We ran r2SCAN on a Zr_{Ti} center (12-fold site) in Ti4Ga2AlGe5 (#5) (1 of 16 replaced) and found that its lattice constant a is 5.245 Å, its lattice constant b is 5.245 Å, its lattice constant c is 14.26 Å, its mean distance from the doped site to its 12 nearest neighbours is 2.953 Å and its change in volume per atom is 0.934 %. When a Cr_{W} center (next to 6 S) in WMoS2Se2 (#187) (1 of 6 replaced) is calculated with rVV10, the calculated gap between filled and empty levels is 0.017 eV. When the (110) surface of V2MoMn (Fm-3m) (6.2 Å film) is calculated with r2SCAN (remark: doubtful), the magnetic moment is 0.16 μB per atom. We ran r2SCAN on a (001)-cut slab of Ni4S (t ≈ 10 Å, outermost Ni atoms replaced with Cu) and found that its work function is 4.23 eV. We ran PBEsol on MnBe5Te6 (#8) and found that its volume is 23.2 Å³ per atom. We ran r2SCAN on CaTa2O6 (#12) (remark: doubtful) and found that its hole mass (harmonic mean over directions) is 1.421 m_e. When Ti2PbN (#166) is calculated with HISS, the calculated band gap is 0.00 eV. We ran HSE06 on La2Pd3AgP4 (#115) and found that its density of states within about 0.4 eV of the Fermi level is 0.262 states/eV per atom, its shear modulus (Hill average) is 47.06 GPa, its Young's modulus (Hill average) is 125.1 GPa, its elastic constant C11 is 180.8 GPa, its elastic constant C12 is 91.52 GPa and its elastic constant C13 is 91.34 GPa. When Ti3MnO8 (Cm) is calculated with r2SCAN, the density is 3.904 g/cm³, the mean distance to the nearest neighbour is 1.838 Å, the lattice constant a is 12.10 Å, the lattice constant b is 3.730 Å, the lattice constant c is 6.452 Å and the β of the conventional cell is 107.4 °. We ran HSE06 on the (101) face of CoCu8 (#139) (9.7 Å slab) and found that its density of states within about 0.2 eV of the Fermi level is 0.272 states/eV per atom, its spin polarisation near the Fermi level is -7.95 % and its largest spin moment on one atom is 2.009 μB. When a Hg_{Zn} center in Cs4CdZnPb2 (#12) (1 of 4 replaced) is calculated with PBEsol, the substitution energy is -0.50 eV. We ran BEEF-vdW on BeAg2SnTe4 (#82) and found that its electron effective mass is 0.06 electron masses. We ran rMS-RPBEl on a (010)-cut slab of Y2Ni2Sn (approximately 11 Å thick) and found that its density of states within about 0.2 eV of the Fermi level is 0.703 states/eV per atom. We ran r2SCAN on a Zr_{Ta} center (3-fold site) in Ta2NbN3 (#174) (1 of 12 replaced) and found that its substitution energy is -0.82 eV. When the (11-20) face of Au2AgInSb (#156) (8.6 Å slab) is calculated with MS-PBEl, the work function is 4.37 eV. We ran WC on Co6Mg3Al2Si (#71) (remark: doubtful: it includes the strain energy of another functional's geometry) and found that its energy of mixing from Co2MgSi and Co2MgAl in the Fm-3m structure is -19.93 meV/atom. We ran BLYP on a Te_{S} center (next to 2 As) in As2S5 (#43) (dopant: Te, 10%) (remark: doubtful: it relaxed to a cell whose proportions differ from the given one's by over 8%) and found that its calculated widest gap near the Fermi level is 1.764 eV and its calculated gap between filled and empty levels is 1.764 eV. When undoped As2S5 (amorphous) is measured, the optical gap is 2.2 eV (optical absorption edge). We ran N12 on a Cu_{Bi}^0 center in Pd9CuBi2 (#123) (vs. pure elements, 24 atoms/cell) (remark: doubtful: it includes the strain energy of another functional's geometry) and found that its formation energy is 1.63 eV. We ran r2SCAN on the (010) face of LuYO4 (#8) (7.3 Å slab) and found that its surface energy is 1.52 J/m². We ran LDA on CV2 (#164) and found that its calculated band gap is 0.00 eV. Measurements on VC0.5 (alloy, orthorhombic, Pbcn) find a band gap of 0 eV (a metal, no gap). When the (11-20) face of Co4PdNi (#187) (6.3 Å slab) is calculated with HSE06, the work function is 4.34 eV. When LaPd7As2 (#139) is calculated with N12 (remark: doubtful: it includes the strain energy of another functional's geometry), the formation energy is -0.56 eV per atom. When Ca8Mg2Rh (C2/m) is calculated with HSE06, the density of states within about 0.4 eV of the Fermi level is 0.740 states/eV per atom. When Ba8Sb5Te (#82) is calculated with r2SCAN+SOC, the density of states within about 0.4 eV of the Fermi level is 0.655 states/eV per atom. When a V_{Hf}^0 center (site 2 of 2) in Hf2TaAlC3 (#160) (vs. pure elements, 28 atoms/cell) is calculated with PBEsol, the formation energy is 7.76 eV. We ran BEEF-vdW on BaMgZn2Al2 (#164) and found that its density of states within about 0.4 eV of the Fermi level is 0.477 states/eV per atom. When a V_{Ge}^0 center in CaCuPtGe2 (#119) (25-atom simulation cell) is calculated with r2SCAN, the density of states within about 0.4 eV of the Fermi level is 0.397 states/eV per atom. When the (001) surface of RbMnO4 (Pnma) (11.4 Å film) is calculated with r2SCAN+SOC (remark: doubtful: it includes the strain energy of another functional's geometry), the surface energy is 0.14 J/m². When the (11-20) face of RbLi2AcBi2 (#164) (9.8 Å slab) is calculated with r2SCAN, the ionization energy is 3.41 eV. We ran PBEsol on the (11-20) surface of Ba2SrSb2 (P-3m1) (8.6 Å film) and found that its ionization energy is 3.05 eV. We ran PET-OMat-S (machine-learned potential) on a Ru_{Au}^0 center in Y3RuAu2 (#123) (vs. pure elements, 24 atoms/cell) and found that its formation energy is 1.22 eV. When a Se_{N} center (next to 3 Be and 1 P) in Be2PN3 (#36) (1 of 18 replaced) is calculated with LDA (remark: doubtful: it includes the strain energy of another functional's geometry), the substitution energy is 7.21 eV.